Computed values

At the r2SCAN on r2SCAN+rVV10 geometries level, a surface Ti atom (bonded to H and 8 Si, and to Si of the adsorbate; 0.1 Å below the adsorbate-free surface's top heavy atom) beside intact adsorbed SiH2(NHtBu)2 on clean (001) face of TiSi2 in the C54 structure (surface coverage 0.64 nm⁻²) (remark: the thin slab distorts; the surface is metastable, as it has a lower form; at best metastable, as a reacted form is lower) shows a ground-state QTAIM charge of Ti of 1.27 e and a final-state Bader charge of Ti, including the core-hole charge of 0.86 e. At the HISS level, interstitial H in amorphous In-Si-Zn oxide (In:Si:Zn = 3:1:2) (Fermi level at the conduction band minimum, against ½H2) (remark: a learned potential made the glass; the activation energy is too high, to judge by measurements on In-Ga-Zn oxides) shows an inter-sample standard deviation of the lowest formation energy plus the long-range migration barrier, charge state +1 of 0.12 eV.